Calculated properties

Pd₂Rb₄AsP₃ (No. 6) / rev-vdW-DF2 / volume per atom: 29.1 Å3/atom
Ag-Pd-Sn compound Ag₂PdSn (No. 123) / r2SCAN (remark: doubtful: the cell and its end members may not have kept one structure) / mixing enthalpy with respect to Pm3̄m Pd₃Sn and Pm3̄m Ag₃Sn: -5.817 meV per atom
Pb2GeSn (R-3m) / PET-OMat-S (machine-learned potential) / enthalpy of formation: 0.20 eV atom⁻¹
ScTiMn4 (F-43m), -3% biaxial strain in the (111) plane / r2SCAN (remark: doubtful) / average DOS within approximately ±0.2 eV of the Fermi level: 0.755 states/eV per atom / spin polarization near the Fermi level: 37.61 % / maximum site-projected spin moment: 2.782 Bohr magnetons / energy difference ΔE with respect to the unstrained lattice: 6.051 meV per atom / average in-plane normal stress (+ tensile, − compressive): -4.215 GPa
NbRhPb (F-43m) / r2SCAN / enthalpy of formation: -0.26 eV atom⁻¹
Ga₂Ag₂SSe₃ (No. 5), biaxial ε∥ = +1.6%, (001) plane / PBEsol / softest optical mode frequency at q = 0 (negative if unstable): 29.28 cm-1
diphosphorus trisulfide (P₂S₃) (No. 14), lattice fixed to that of As₂S₃ / r2SCAN+D3(BJ) / calculated smallest valence-to-conduction band gap at the same k-point: 2.381 eV
Mg3Y6Cu2Ni (Cmmm) / r2SCAN+rVV10 / volume per atom: 23.9 Å3/atom
Cu-Ir-Ag compound Cu₂IrAg (No. 123) / MS-B86bl / average DOS within approximately ±0.2 eV of the Fermi level: 0.566 states/eV per atom
lanthanum copper arsenide (LaCuAs) (No. 187) / PBEsol / density ρ: 7.372 g/cm³ / mean nearest-neighbor separation: 2.654 Å / lattice parameter a: 4.136 Å / lattice constant c: 4.217 Å / average distance from the Cu site to its 3 nearest neighbors: 2.388 Å
strontium telluride (Sr₄Te₃) (No. 166) / r2SCAN-L / volume per atom: 41.0 Å3/atom
AlBaP₂O₈ (No. 164) / r2SCAN / calculated band-gap energy: 0.00 eV
vanadium germanide (V₅Ge) (No. 65), at p = 15 GPa / PBEsol / softest optical mode frequency at q = 0 (negative if unstable): 136.8 cm-1
Ti₂CO (No. 164) / PBEsol / average DOS within approximately ±0.4 eV of the Fermi level: 0.480 states/eV per atom / polycrystalline shear modulus in the Voigt-Reuss-Hill approximation: 127.1 GPa / isotropic Young's modulus in the Voigt–Reuss–Hill (VRH) scheme: 323.0 GPa / elastic stiffness constant C11: 387.0 GPa / elastic stiffness constant C12: 134.1 GPa / elastic stiffness constant C13: 172.9 GPa
Sb₂O₂S (No. 15) / SevenNet-l3i5 (machine-learned potential) (remark: doubtful: it relaxed to a cell whose proportions differ from the given one's by over 8%; without LO-TO splitting) / ω_max(Γ): 521 cm-1
thallium palladium mercury fluoride (Tl₂PdHgF₆) (No. 12) / r2SCAN / hole eff. mass (directional harmonic avg.): 1.392 m₀
potassium tin niobium oxide (K₂SnNbO₆) (No. 225) / HSE06 / average DOS within approximately ±0.2 eV of the Fermi level: 0.421 states/eV per atom
Hf-Ti-Zn compound HfTi₃Zn₂ (No. 164) / PBEsol (remark: doubtful) / net spin moment: 0.14 μ_B/atom
palladium aluminum telluride (PdAlTe₄) (No. 12) / OFR2 (remark: doubtful: it includes the strain energy of another functional's geometry) / enthalpy of formation: -0.33 eV atom⁻¹
Sn₄SSe₃ (No. 47) / PBEsol / enthalpy of formation: -0.45 eV atom⁻¹
Si₂S₃O (No. 5) / PBEsol / directionally averaged lattice thermal conductivity κL at 300 K: 11.16 W/mK / lattice thermal conductivity (κxx + κyy + κzz)/3 at 300 K with one isotope per element: 11.29 W/mK
hafnium zinc nitride (Hf₂ZnN) (No. 194) / PET-OMat-S (machine-learned potential) / volume per atom: 15.8 Å3/atom
AgAuCaSiGe (No. 20) / LDA (remark: doubtful: it includes the strain energy of another functional's geometry) / mixing enthalpy with respect to I4̄m2 CaAuAgGe₂ and I4̄m2 CaAuAgSi₂: -1.071 meV per atom
K₃H₂F (No. 164) / HSE06 / calculated band-gap energy: 4.66 eV